First-principles data

When an F atom (bonded to 3 Mo of the surface; one of 2 alike) of reacted ClF3 (split into Cl (on Mo) and 3 × F (on Mo)) on (110) surface of molybdenum with a 2×1 superstructure of oxygen in threefold hollows at half-monolayer coverage (coverage 0.89 per nm²) is calculated with r²SCAN on r²SCAN+rVV10 geometries (remark: other products may be lower), the ground-state QTAIM charge of F is -0.71 e, the net Bader charge of the core-ionized fluorine atom, core-hole charge included is -0.06 e, the ΔN_Bader of the adsorbate (core-hole state minus ground state, overestimates charge transfer) is 0.40 and the peak-to-peak variation of the initial-state fluorine 1s shift among like atoms is 0.26 eV. We ran HSE06 (relaxed in HSE06) on interstitial O in amorphous Ga-Zn oxide (Ga:Zn = 1:2) (at a site where it rests at charge 0 as a peroxide ion, with O bonded to Ga at 1.97 Å, Zn at 2.29 Å, and O bonded to Zn at 2.05 Å, Ga at 2.11 Å, Zn at 2.21 Å, Fermi level at the conduction band minimum, against ½O2) (remark: a learned potential made the glass; not checked against measurements, and a related check on crystals missed; one site in one model) and found that its formation energy in charge state 0 is 0.52 eV, its formation energy in charge state -1 is -0.27 eV and its formation energy in charge state -2 is -1.72 eV. When a complex of an yttrium-on-aluminum substitution and a nitrogen vacancy in w-aluminum nitride (charge -2, spin 1/2, about Cs symmetry, nucleus: N with 4 Al at 1.86 to 1.94 Å, 4.19 Å from the atom with the most spin, mean of 2 alike) is calculated with PBEsol on HSE06 geometries, the a_iso(¹⁴N) is 5.07 MHz, the ¹⁴N anisotropic hyperfine constant b (A∥ = a + 2b) is 0.71 MHz, the ¹⁴N NQCC is -0.26 MHz and the Voronoi atomic spin population ρ is 0.015 electrons. We ran HSE06-D3(BJ)//r²SCAN+rVV10 on the etch step *TiCl2 + HCl(g) → *TiCl2-Cl + H (on 1 O), where Cl is shared with Ti (HCl splitting its H-Cl bond) on chlorinated (110) face of rutile-phase TiO2 carrying 2.6 terminally bound and 2.6 bridge-bonded chlorine atoms per nm² (at a site where one Ti atom starts bonded to O at 1.83, O at 1.84, O at 1.96, O at 2.01, Cl at 2.47, Cl at 2.50 Å, 1.15 nm² cell) (remark: not checked against measurements; includes the strain of a crowded layer; sensitive to the slab's thickness) and found that its pre-reaction adsorption energy, negative for a bound state is -0.69 eV. We ran r2SCAN on an O atom (bonded to 1 Ga and 2 Zn; 3.65 Å from the defect) at an O vacancy holding two H (charge +2; as one H on metal and a hydroxyl; the missing O was bonded to 2 In and 2 Zn; nearest metals In at 1.9 Å, Zn at 2.1 Å, Zn at 2.2 Å, Ga at 3.1 Å and In at 3.2 Å) in non-crystalline In–Ga–Zn oxide with [In]:[Ga]:[Zn] = 1:1:4 (remark: not checked against measurements; a learned potential made the glass; without the cell's charged background, about 0.2 eV higher per unit of positive charge; with the core hole its sign may differ) and found that its initial-state O 1s binding energy relative to the average for oxygen in the defect-free film is -0.51 eV and its O 1s BE shift (initial state only, same atom, defective minus pristine) is 0.16 eV. We ran DD-PBE0 on HSE06 geometries on a complex of a monovacancy and interstitial hydrogen in diamond-cubic germanium [#227] (at the measured lattice, charge 0, spin 1/2, about Cs symmetry, nucleus: H with 1 Ge at 1.54 Å, part of the defect, 2.75 Å from the atom with the most spin) (remark: probably depends on the cell's size; sensitive to the k-mesh; rough, as it's sensitive to the k-mesh) and found that its ¹H Fermi contact coupling is -1.24 MHz and its ¹H anisotropic hyperfine constant b (A∥ = a + 2b) is 1.75 MHz. When a kink in a ledge lying along [1-10] on the (110) surface plane of iridium (Ir) [#225] (unreconstructed, from the vicinal (10 11 -2) surface with kinks 10.8 Å apart and terraces 10.1 Å wide, mean over the Ir atoms with 7 neighbours within 3.25 Å) is calculated with PBEsol, the displacement u_⊥ from the bulk lattice site (normal to the vicinal plane, positive outwards) is -0.14 Å, the mean bond strain with respect to the bulk crystal is -2.4 % and the centroid of the occupied d-projected DOS with respect to E_F is -2.95 eV. We ran r²SCAN+rVV10 on a top Sn atom (originally bonded to 6 F) carrying 1 C2H5 (the surface has 1 F fewer) on (001) SnF4 surface (1.65 nm² cell) and found that its net Bader charge on the Sn atom is 2.41 e, its net Bader charge of all ligands is -0.06 e, its Δz of the Sn atom (positive outward) is 0.17 Å, its bond length from the Sn atom to its nearest bonded surface atom is 2.10 Å and its number of bonds still linking the Sn atom to the surface is 4. When the reaction Ge2H5* → GeH2* + GeH3* (decomposition of an adsorbed fragment; the group's GeH3 moves to a surface Si atom that is two bonds from its site, and its Ge atom bonds to a surface Si atom that is three or more bonds from its site) at the two atoms of one dimer (Si-Ge2H5 and Si-H) on otherwise clean Si(001)-(2×1) surface (2.36 nm² cell) is calculated with HSE06-D3(BJ)//r²SCAN+rVV10 (remark: not checked against measurements; other bonds change too; the reference surface relaxed to a lower form; the surface rearranged as it relaxed), the reaction energy ΔE is -0.16 eV. When a lithium-on-aluminum substitution in α-aluminum oxide (charge -1, spin 1/2, about C1 symmetry, nucleus: Al with 6 O at 1.86 to 1.95 Å, 1.92 Å from the atom with the most spin) is calculated with PBEsol on HSE06 geometries, the ²⁷Al quadrupolar coupling constant is 3.45 MHz and the Voronoi atomic spin population ρ is -0.003 electrons. We ran transition-state theory on RPBE with r²SCAN+rVV10's prefactor on Sn/Pt(111) (single adatom) (remark: the same calculation in r2SCAN+rVV10 missed its lab check on barriers; only a scale, as the barrier is under 3 kT) and found that its per-path rate constant for hopping in the lowest-barrier direction at 400 °C is 1.1e+11 s⁻¹. When α-Ga2O3 (R-3c) containing 2.6×10²¹ cm⁻³ substitutional Nb on Ga sites (6.25% site fraction) (periodic array of neutral dopants, at the undoped r2SCAN lattice, no spin-orbit coupling) is calculated with r2SCAN (remark: not checked against measurements; dopant states pin the Fermi level, so the carrier count is an estimate), the mean energy of the lowest Nb d majority-channel level in the conduction band above the VB edge is 4.03 eV, the E_d,min − E_V for the lowest majority-spin Nb d level in the conduction band is 3.97 eV, the E_top − E_VBM of the lowest majority-spin Nb d resonance in the conduction band is 4.08 eV, the occupation of the lowest majority-spin Nb d state in the CB is 96 % and the Nb contribution to the lowest Nb d level in the conduction band, majority-spin channel is 79 %. We ran r²SCAN+rVV10 on the reaction H2(g) → H* + H* (dissociative adsorption) at the two atoms of one dimer (bare As and bare As) on adsorbate-free c(4×4)β AlAs(001) (the dimer is the middle one of its block, 1.28 nm² cell) and found that its ΔZPE‡ (transition state minus adsorbed state) is -0.02 eV, its ZPE(TS) − ZPE(separated reactants) is 0.02 eV and its ZPE correction to the adsorption energy of the unreacted adsorbed state is 0.04 eV. We ran r2SCAN on a (110) slab of nickel monosilicide (NiSi) [#62] (MnP-type structure, axes b < a < c, 16.8 Å slab, relaxed in the 1×1 cell, a corrugated cut whose sides interlock by 0.40 Å, with Si outermost on both sides, for the Si atom 1.07 Å below the outermost atom) and found that its atomic displacement along the outward surface normal from the bulk-truncated position is 0.03 Å, its in-plane displacement from the bulk position is 0.17 Å, its QTAIM atomic charge is 0.66 e and its shortest silicon-nickel distance is 2.197 Å. When an excess Rh atom in non-crystalline Nb2O5 (charge +3, mean over cells) is calculated with HSE06 on r²SCAN geometries (remark: not checked against measurements; a learned potential made the glass), the diffusion barrier for 10 Å of travel starting at the global-minimum site is 2.78 eV. We ran G0W0@ωB97X-D3(BJ)//ωB97X-D3(BJ) on gaseous CoS (name: cobalt monosulfide) (remark: not checked against measurements) and found that its vertical ionization energy from occupied level 13 (counted from the HOMO, degenerate levels as one) is 20.2 eV. We ran r²SCAN ΔSCF on a Hf atom (bonded to 6 O at 2.10 to 2.29 Å and 1 N at 2.20 Å; bonded to the added N; 2.9 Å into the monoclinic HfO2(010) from the electrode's outer plane) at N on O's site (1.4 Å outside the electrode's outer plane) in a stack of monoclinic HfO2(010) between Mo(110) electrodes (remark: atoms' shifts narrowly missed their lab check; one small model of the interface; without the defect, a final state screened by an electron from the metal, up to 1 eV under the poorly screened one; a final state screened by an electron from the metal, up to 1 eV under the poorly screened one; the frozen core made Hf's shifts 21% too large in test molecules) and found that its ΔE_B(Hf 4f) relative to the same atom in the defect-free system is -0.27 eV. When the elementary step HCHO* → CH2* + O* on CH2CHCH2-covered Rh(111) with 3.0 preadsorbed CH2CHCH2 per nm² (1.01 nm² cell) is calculated with rev-vdW-DF2 (remark: this method missed its lab check on clean surfaces' barriers; any barrier to entering the layer is left out), the apparent activation energy relative to the gas-phase reactant is 0.00 eV. When the gas-phase reaction Pt(CO)3(PH3) → Pt(CO)2(PH3) + CO is calculated with a collision-limit estimate on CCSD(T)//PBE0-D3(BJ) (remark: not checked against measurements), the log10 of an upper bound on the high-pressure rate constant in s⁻¹ at 200 °C is 12.5. When an H atom (neighbours Zn at 1.72 Å (which has 4 O), Zn at 1.81 Å (4 O); nearest O at 2.57 and 2.65 Å; H at 1.59 Å) at two interstitial H from a split H2 (charge 0; as one H on metal and a hydroxyl; the metals nearest to either H are Zn at 1.7 Å, Zn at 1.8 Å, Zn at 2.2 Å, In at 2.6 Å and In at 2.8 Å) in non-crystalline In–Ga–Zn oxide with [In]:[Ga]:[Zn] = 2:1:3 is calculated with LAK on r²SCAN geometries (remark: such values missed their lab check, which had only other elements; a learned potential made the glass), the ²H quadrupolar coupling constant (C_Q) is 0.048 MHz and the quadrupolar asymmetry is 0.34. When interstitial N in zinc-blende GaAs [F-43m] (charge 0, C2v symmetry, local vibrational mode: the 3rd highest of 3, mostly of atoms other than the defect's N) is calculated with r2SCAN (remark: may lie within the host's longitudinal optical band), the mode frequency (harmonic) is 290 1/cm and the harmonic vibrational frequency (64-site supercell, single k-point) is 290 1/cm. We ran r²SCAN+rVV10 on the reaction Ga(CH3)3(g) + H* → Ga(CH3)2* + CH4(g) (exchange with a surface group; the two bonds swap partners) at a surface Ge atom next to Ge on H/Si(001)-(2×1) surface (2.36 nm² cell) and found that its zero-point correction to the barrier height measured from the adsorbed reactants is 0.00 eV, its ΔZPE (separated reactants → transition state) is 0.01 eV, its ZPE correction to the pre-reaction adsorption energy is 0.02 eV and its ZPE(separated products) − ZPE(separated reactants) is 0.09 eV. We ran HSE06 on a technetium-on-titanium substitution in tetragonal STO (charge +2, spin 1/2, about C1 symmetry, nucleus: Tc with 6 O at 1.82 to 1.98 Å, part of the defect and with the most spin) (remark: transition-metal guests' couplings missed their lab check; some of the distortion may be the host's own; the orbital term is left out, and may be large) and found that its ⁹⁹Tc dipolar hyperfine constant b (A∥ = a + 2b) is -133 MHz. When MoSe2 (2H polytype, P63/mmc) containing 6.7×10²⁰ V atoms per cm³ on 4.17% of its Mo lattice sites (bulk layered crystal, periodic array of neutral dopants, at the undoped r2SCAN+rVV10 lattice, no spin-orbit coupling) is calculated with TASK on r²SCAN+rVV10 geometries (remark: not checked against measurements), the VBM shift upon doping, with host-core alignment is 0.088 eV, the retained spectral weight at the valence band maximum (VBM) is 95 %, the V character of the VBM is 6.3 %, the CBM shift upon doping, with host-core alignment is 0.035 eV, the fraction of spectral weight preserved at the conduction band edge is 98 % and the atom-projected weight of V at the conduction band edge E_C is 1.5 %. When a complex of a magnesium-on-indium substitution and antisite phosphorus on the indium sublattice in cubic indium phosphide [#216] (charge -1, C1 symmetry, local vibrational mode: the 13th highest of 14 found about its light atoms, in a phonon gap) is calculated with r2SCAN (remark: its lab check passed, but had no case like this; further local modes may be missing), the Δω_harm (²⁴Mg → ²⁶Mg at the defect Mg) is -2.5 1/cm. When a complex of a gallium-on-zirconium substitution and interstitial fluorine in m-zirconium dioxide (charge -1, spin 1/2, about C1 symmetry, nucleus: Zr with 8 O at 2.05 to 2.36 Å, 2.22 Å from the atom with the most spin) is calculated with HSE06 (remark: this charge is never the stable one; the isotropic part is numerically unsure by about 3 MHz; the isotropic part lacks core polarization), the A(⁹¹Zr) principal value (smallest in magnitude) is 13.3 MHz, the intermediate-magnitude principal value of the ⁹¹Zr hyperfine tensor is 13.8 MHz and the ⁹¹Zr principal hyperfine coupling constant of largest magnitude is 14.8 MHz. When the aqueous oxidation of the Si-P bond of SiH2(OH)-PH2 (a cluster model of phosphorus-doped silicon) by H2O2 with HF (3 further explicit waters, etchant at 1 mol/L, its parts already together, multistep oxidation) is calculated with r²SCAN-D4/SMD//B3LYP-D4 (remark: this method missed its lab check; the change with temperature is unreliable), the lg(k/s⁻¹) per bond from Eyring theory at 80 °C and c(preassociated etchant) = 1 mol/L is 4.4. When an F atom (in F5Mo; bonded to Mo, and to 2 La of the surface; F-Mo 2.07 Å, F-surface La 2.70 to 2.71 Å) of reacted MoF6 (split into F5MoO (with O from the slab, on La) and F (on La)) on bare hexagonal La2O3(0001) (coverage 0.83 per nm²) is calculated with r²SCAN ΔSCF on r²SCAN+rVV10 geometries (remark: its lab check passed, but had no case like this; other products may be lower; a little less sure, as it converged slowly), the BE(F 1s) relative to E_vac of the surface prior to adsorption (single-line experimental calibration) is 689.67 eV. We ran rev-vdW-DF2 on a bilayer of H-WSTe (S-W-Te from the bottom) on H-WSTe (Te-W-S from the bottom) in AbA CbC stacking (sites lettered from the bottom, anions in capitals) (remark: not checked against measurements; sensitive to the choice of valence shells) and found that its ΔE_tot w.r.t. AbA BaB stacking is -3.25 meV per unit cell and its vdW gap d_vdW (atomic plane to atomic plane) is 2.928 Å. When a single Si vacancy in the near-interface region of Al2O3 on (001)-oriented Si (0.4 Å into the Si from interface 2, the lower (001) face of Si against Al2O3, at a site bonded to 2 O + 2 Si, Fermi level at the VBM of Si, against Si) is calculated with HISS (remark: one site in one model; includes a wider rearrangement of the stack; its rebonding leaves an atom further out short of a bond; not converged with the cell's size; not checked against measurements), the defect formation energy in charge state +2 is 3.79 eV. When a complex of a magnesium-on-silicon substitution and interstitial copper in α-quartz silica (charge +2, spin 3/2, about C1 symmetry, nucleus: O with 2 Si at 1.60 to 1.63 Å, 5.28 Å from the atom with the most spin) is calculated with HSE06, the PAW-sphere p spin population of the atom is 0.078 electrons. We ran DD-r²SCAN on interstitial nitrogen in ordered Hf0.5Zr0.5O2 [#7] (net spin 0 μB at charge +5 and 1 μB at charge +4, in a metastable form at charge +4) (remark: one charge is never the lowest (negative U); an unsure charge correction; a lower structure may be missing) and found that its mass-weighted displacement ΔQ between charge states +5 and +4 is 5.96 amu^½ Å and its largest atom displacement on changing charge state, +5/+4 is 0.72 Å.